{"compound": "gaseous Ni(CO)3(PH3)", "system": "name: tricarbonyl(phosphine)nickel", "method": "ωB97M-V//ωB97X-D3(BJ)", "proportion of Ni 3d character in the vertically ionised molecular orbital [%]": 68, "proportion of C 2p character in the vertically ionised molecular orbital [%]": 11, "proportion of O 2p character in the vertically ionised molecular orbital [%]": 7, "proportion of P 3p character in the vertically ionised molecular orbital [%]": 7, "rms radius of the orbital vacated by ionization without geometry relaxation [Å]": 1.4}
{"compound": "gaseous GeCl3(NMe2)", "system": "name: trichloro(dimethylamino)germane", "method": "ωB97M-V without VV10//ωB97X-D3(BJ)", "μ_tot [D]": 2.54}
{"compound": "gaseous RuCl3(NH2)⁻", "system": "quartet, anion of: amidotrichlororuthenium", "method": "ωB97X-D3(BJ)", "remark": "a ground state's spin is unsure", "highest Hirshfeld spin population among the chlorine atoms": 0.13, "amido ligand spin population (Hirshfeld)": 0.25}
{"compound": "reaction Ir(C2H4)(Cp)* → Ir(Cp)* + C2H4* on Al/Ir-terminated IrAl(110)", "method": "RPBE//rev-vdW-DF2", "remark": "this method puts whole depositions too far uphill", "energy change of the surface reaction, each species adsorbed on its own [eV]": -0.81}
{"compound": "the gas-phase reaction cod → cyclo[CCH2CH2CHCHCH2CH2CH] + H", "system": "cod: 1,5-cyclooctadiene", "method": "PBE0-D3(BJ)", "remark": "not checked against measurements", "ΔH_r(T = 298 K) [kJ/mol]": 418.9, "ΔS_reaction (T = 298 K, P = 1 bar) [J/(mol K)]": 127}
{"compound": "alpha-aluminium oxide", "space_group": "R-3c", "system": "N_i, lowest-energy configuration for each charge state", "method": "DD-r²SCAN", "remark": "the same atoms are lower as another defect; a doubtful state; not checked against measurements", "trap level E_t − E_v (1-/3-) [eV]": 7.09, "d(E_T − E_V)/dp, -1/-3 level [meV/GPa]": 26, "pressure derivative of the (-1/-3) level depth below the conduction-band minimum [meV/GPa]": 24}
{"compound": "single Ru adatom on the Mo_0.75Co_0.25 top layer of Mo(110)", "method": "transition-state theory on PBEsol", "remark": "not checked against measurements; the added element's arrangement is assumed; the prefactor is assumed, and may be tenfold off", "per-path rate constant for adatom exchange with a surface atom at 25 °C [s⁻¹]": 1.0, "per-path rate constant for adatom exchange with a surface atom at 100 °C [s⁻¹]": 310, "per-path rate constant for adatom exchange with a surface atom at 250 °C [s⁻¹]": 210000, "per-path rate constant for adatom exchange with a surface atom at 400 °C [s⁻¹]": 7.7e+06}
{"compound": "pristine In–O bond near the a-SiO2/a-InGaZnO4 interface (structural model 2)", "system": "0.4 Å into the amorphous SiO2 from interface 1, total charge 0, reaction: In-O + HF → In-F + H-O", "method": "RPBE", "remark": "one path at one site in one model; the bonds that change differ from those named; the end is hardly a minimum; no saddle lies above both ends; not checked against measurements", "reverse barrier [eV]": 0.00}
{"compound": "Cl-covered GaAs(110) at a coverage of 17.7 Cl atoms/nm², starting from the clean surface", "system": "periodic surface cell, 1.35 nm² in area", "method": "r²SCAN+rVV10", "remark": "a rebuilt layer, which a real surface needn't reach; from a provisional projection", "mean pre-modification ICOHP of the unbroken back bonds to Ga for a lifted surface As atom that binds 2 added Cl [eV]": -5.55, "mean ICOHP of unbroken As–Ga backbonds after surface modification (lifted surface As bound to 2 added Cl) [eV]": -4.88}
{"compound": "appearance of F⁺ from gaseous AsOF under electron impact (co-products: AsO + 2 e⁻)", "method": "ωB97M-V//ωB97X-D3(BJ)", "remark": "not checked against measurements", "thermochemical threshold at 0 K [eV]": 22.27}
{"compound": "surface reaction cyclo[CH(SiCl3)CHCHCHCH]* → cyclo[CH(SiCl2)CHCHCHCH]* + Cl* over the Si-terminated (110) plane of Mo3Si", "method": "harmonic transition-state theory on r²SCAN+rVV10//rev-vdW-DF2", "remark": "the same calculation in rev-vdW-DF2 missed its lab check on barriers; DFT didn't follow the whole path", "log10 k_fwd (s⁻¹) at 200 °C": 5.6, "log10 k_fwd (s⁻¹) at 300 °C": 7.0, "log10 k_fwd (s⁻¹) at 400 °C": 7.9, "log10 k_b (s⁻¹ per site, unit coverages) at 300 °C": -5.7, "log₁₀ of the surface reaction probability per collision from the gas phase at 300 °C": -4.5}
{"compound": "the intermediate in the aqueous cleavage of the Si-Ge bond of SiH2(GeH3)-GeH3 (a cluster model of SiGe) by water (helped by NH3)", "system": "3 further explicit waters, etchant at 1 mol/L, direct path with no adduct; at this point: with the bond broken and a new group on the center", "method": "ωB97M-V/SMD//B3LYP-D4", "IAO-derived charge of the silicon center [e]": 0.88, "IAO charge on the leaving Ge [e]": -0.37, "WBI(Si–O, new bond)": 0.74}
{"compound": "the gas-phase dissociative electron attachment e⁻ + BeCl2 → BeCl⁻ + Cl", "method": "CCSD(T)//ωB97X-D3(BJ)", "remark": "not checked against measurements", "thermochemical threshold at 0 K [eV]": 4.35}
{"compound": "gas-phase ion-pair process e⁻ + SnH(NH2)2 → SnH(NH2)⁺ + NH2⁻ + e⁻", "method": "PBE0-D3(BJ)//ωB97X-D3(BJ)", "remark": "not checked against measurements", "thermochemical threshold at 0 K [eV]": 9.47}
{"compound": "free-standing (100) slab of polar orthorhombic (Pca21) Hf0.5Zr0.5O2 with 2 cation layers", "system": "spontaneous polarization along c, Hf/Zr/Hf/Zr plane sequence, top and bottom surfaces each with 2 H2O added per 26 Å²", "method": "one-shot HSE06 on r²SCAN+rVV10 orbitals and geometries", "remark": "not checked against measurements; sensitive to the arrangement of H; the k-mesh can miss a band edge", "χ (bulk CBM, P⁺ surface) [eV]": 1.07, "EA (bulk band edge, negative polar face) [eV]": 1.23}
{"compound": "amorphous InGaZnO4 quenched at 270 K/ps", "system": "O atom (neighbours Ga at 1.84 Å (which has 4 O), Zn at 1.94 Å (4 O), In at 2.06 Å (5 O); 2.64 Å from the defect) at an O vacancy holding one H (charge +1; as H on metal; the missing O was bonded to 1 In and 3 Zn; nearest metals Zn at 1.9 Å, Zn at 1.9 Å, Zn at 2.3 Å, In at 2.4 Å and Ga at 3.6 Å)", "method": "HSE06 ΔSCF on r²SCAN geometries", "remark": "not checked against measurements; a learned potential made the glass; without the cell's charged background, about 0.2 eV higher per unit of positive charge", "ΔBE(O 1s) relative to the O mean in the defect-free film [eV]": 0.62}
{"compound": "Mn_W-V_Se defect pair in a free-standing 2H-WSe2 monolayer", "method": "DFT-HSE06", "remark": "a hybrid suits the metal reservoir poorly; a lower bound, as the guest's own compounds aren't counted; not checked against measurements", "formation energy E_f of the neutral defect in the W-rich limit, relative to alpha-Mn [eV]": 2.92, "formation energy E_f of the neutral defect in the Se-rich limit, relative to alpha-Mn [eV]": 1.94}
{"compound": "In-Ga-Zn oxide (amorphous, 2:1:1 metal atomic ratio)", "system": "Zn atom (bonded to 4 O; 2.82 Å from the defect) at interstitial H (charge -1; as a hydroxyl; nearest metals Ga at 2.3 Å, Zn at 2.5 Å, In at 2.7 Å, In at 2.8 Å and Zn at 2.8 Å)", "method": "DFT-r2SCAN", "remark": "such values missed their lab check; a learned potential made the glass; it may ionize in a larger cell; metals trap two of the electrons, and in HSE06 such forms are almost never as stable as charge +1; includes a lasting rearrangement of the glass", "C_Q(⁶⁷Zn) [MHz]": -14.7, "quadrupolar asymmetry parameter η_Q": 0.73}
{"compound": "transition state for the gas-phase ligand-exchange reaction GeCl4 + Zn(C2H5)2 → GeCl3CH2CH3 + Zn(C2H5)Cl", "system": "singlet reaction channel", "method": "ωB97X-D3(BJ)", "imaginary frequency ν‡ (absolute value) [cm-1]": 157, "chlorine–zinc interatomic distance for the additional bond joining the reactants [Å]": 2.72, "Cl-Zn MBO (additional reactant–reactant bond)": 0.20, "sum of Hirshfeld charges on the atoms of the first reactant [e]": -0.07}
{"compound": "the gas-phase dissociative ionization e⁻ + HOI → IO⁺ + H + 2 e⁻", "method": "ωB97M-V//ωB97X-D3(BJ)", "remark": "not checked against measurements", "thermochemical threshold at 0 K [eV]": 13.95}
{"compound": "SiBr3N(CH3)2 adsorbate on the Si termination of hexagonal MoSi2(10-11)", "method": "optB88-vdW//rev-vdW-DF2", "remark": "the same calculation in rev-vdW-DF2 missed its lab check on binding energies", "harmonic Gibbs free energy of adsorption at 10 Pa and 200 °C [eV]": 0.54, "harmonic Gibbs free energy of adsorption at 10 Pa and 300 °C [eV]": 0.82, "harmonic Gibbs free energy of adsorption at 10 Pa and 400 °C [eV]": 1.10}
{"compound": "dissociation of adsorbed SiH into H* and Si* on Rh(211) at a Si precoverage of 20.6 nm⁻²", "system": "slab area 1.07 × 10⁻¹⁴ cm² per cell", "method": "optB88-vdW//rev-vdW-DF2", "remark": "the same calculation in rev-vdW-DF2 missed its lab check on clean surfaces' barriers; the surface itself rearranges; the layer rearranges into a lower form than its reference; the layer has a lower arrangement that the search missed; the barrier may be too high, as the path starts above the reactants' lowest state; counts from the reactant's rearranged layer; the top may be too high, as its layer is in a higher form than the reactant's; a lower path, on which other bonds change too, may exist", "activation energy from the adsorbed reactant [eV]": 1.24}
{"compound": "a-Ga-Zn-O (cation ratio Ga:Zn = 1:1)", "system": "O atom (bonded to 2 Ga and 1 Zn; 2.86 Å from the defect) at interstitial H (charge +1; as a hydroxyl; nearest metals Ga at 2.4 Å, Ga at 2.5 Å, Ga at 2.5 Å, Zn at 2.6 Å and Zn at 2.7 Å)", "method": "LAK on r²SCAN geometries", "remark": "such values missed their lab check; a learned potential made the glass", "¹⁷O C_Q [MHz]": 5.17}
{"compound": "180° wall between polar domains on the (10-10) plane of wurtzite Zn0.750Cd0.250O", "system": "zigzag IDB*, single disorder realization, 216 sites", "method": "r²SCAN+rVV10", "remark": "not checked against measurements", "E_DW [mJ/m²]": 150, "mean barrier for sideways motion of the flat domain wall by one step [mJ/m²]": 219}